First-principles data

HSE06 hybrid DFT predicts that an N vacancy in a TiN(001)/amorphous HfO2/TiN(001) stack (in the electrode, 4.2 Å from interface 1, coordinated by 6 Ti, 8.6×10¹³ cm⁻²) (remark: one site in one model; only its sign was checked against measurements) has a shift of the electron barrier (positive if the effective work function rises) of 0.01 eV.